First-principles data

| crystal | space group | theory | result |
|---|---|---|---|
| CsNa2Sb | R3m | MACE-MPA-0 (machine-learned potential) | elastic constant C44 3.39 GPa; Poisson's ratio from the Hill-averaged bulk and shear moduli 0.222 |
| ordered Ba0.75Sr0.25 | Fm-3m | rMS-RPBEl | D(E) averaged from about 0.2 eV below to about 0.2 eV above EF 1.565 states/eV per atom; average Fermi velocity 2.340 10⁵ m/s |
| FrCsAt2 | P4/mmm | r2SCANh | calculated Eg 3.8 eV |
| ordered MoS1.75Te0.25 | R3m | GFN1-xTB (tight binding) | D(E) averaged from about 0.4 eV below to about 0.4 eV above EF 0.741 states/eV per atom |